First-principles data

Formula  Symmetry  System  observed  Method  Remark  Result
AgSbGa2S5  -  nanosheet, in-plane strain: +1%, biaxial  -  PBEsol+D3(BJ)  doubtful: the k-mesh, or the interpolation on it, may be too coarse  vacuum work function 3.9 eV
MnFe2Co4Pd2  #156  -  -  PET-OMat-S (machine-learned potential)  -  lowest optical phonon frequency at Γ (imaginary shown as negative) 18.66 cm-1
Mg2AgGaTe3Se  P1  -  -  AM05  -  calculated band-gap energy 1.1 eV
TaPt6Sn  #123  -  -  GGA-PBEsol  -  near-Fermi-level density of states (DOS, window half-width ≈ 0.2 eV) 0.534 states/eV per atom; Voigt–Reuss–Hill shear modulus 77.91 GPa; E_VRH 211.4 GPa; C11 355.9 GPa; C12 200.7 GPa; C13 193.0 GPa
Ir4CuPd3  Fmm2  -  -  PET-OMat-S (machine-learned potential)  -  lowest optical phonon frequency at Γ (imaginary shown as negative) 93.25 cm-1
Ta4Nb4Mo  #139  -  -  PET-OMat-S (machine-learned potential)  without LO-TO splitting  ω_max(Γ) 191 cm-1
Ti2PdSb3  P-4m2  -  -  r²SCAN  -  ΔH_f -0.4 eV atom⁻¹
CdMg4O5  I4/mmm  -  -  r²SCAN  -  conduction-band effective mass 0.37 m₀
Mn3Fe2Co2  #69  -  -  GGA-PBEsol  without LO-TO splitting  ω_max(Γ) 309 cm-1
Ca3ZnO  #221  biaxially strained by +2% in the (110) plane  -  BEEF-vdW  -  near-Fermi-level density of states (DOS, window half-width ≈ 0.2 eV) 0.617 states/eV per atom; strain energy per atom 5.038 meV atom⁻¹; average of the two in-plane principal stresses (tension taken as positive) 1.796 GPa
TaNbC2  P-6m2  at 5 GPa  -  PBEsol+DMFT  -  maximum dynamically screened moment of a d shell in the paramagnetic state 0.086 μ_B; maximum instantaneous local moment of a d shell 1.654 μ_B; quasiparticle mass enhancement 1/Z 1.028
Ru4Pd4Ni  #139  +2% uniaxial strain parallel to [001]  -  r²SCAN  -  near-Fermi-level density of states (DOS, window half-width ≈ 0.2 eV) 1.447 states/eV per atom; strain energy per atom 3.998 meV atom⁻¹; stress along the uniaxial loading direction (positive for tension) 4.719 GPa
CoPt6Al  #123  -  -  EAM (force field)  -  K_0 260 GPa
Mg4Sn3S7  #44  P = 0.5 GPa  -  HSE  -  calculated smallest direct gap 1.091 eV
vanadium dioxide (VO2)  #12  at the lattice parameters of MnO2  unstrained VO2 (phase not stated): optical gap 0.6 eV (semiconducting low-temperature phase, approximate, gradual absorption edge, optical absorption)  HSE  doubtful  calculated band-gap energy 0.5 eV
CaCuO2  #65  -  -  r²SCAN  -  near-Fermi-level density of states (DOS, window half-width ≈ 0.2 eV) 0.273 states/eV per atom